{"compound": "[Mn(C₅H₇O₂)(H₂O)₄]²⁺(aq)", "system": "octahedral, quintet, ligand bound by 2 carbonyl O; ligand, in any protonation state: acetylacetonate", "method": "ωB97M-V/SMD//B3LYP-D4 with no outer waters", "intrinsic atomic orbital charge on Mn [e]": 1.71, "intrinsic atomic orbital charge on the acetylacetonate ligand [e]": -0.26, "mean intrinsic atomic orbital charge per water ligand [e]": 0.14, "intrinsic atomic orbital charge on the most positive H [e]": 0.455, "spin population on Mn": 3.91}
{"compound": "Si(100)-(2×1), with one H on each dimer atom", "system": "band of the C-C stretch of CH3 bonded to C (mixed with the rock of CH3 bonded to C; skeletal bend at C bonded to three C and N; the highest in wavenumber of 3 such; 4 modes per cell) at the reacting site after the step Si-H* + Mo(NtBu)2(NMe2)2 → Si-Mo(NtBu)2(NMe2)* + HNMe2, 1.2 nm² cell", "method": "rev-vdW-DF2", "remark": "the product may have lower forms", "mean length of the stretching bonds [Å]": 1.538}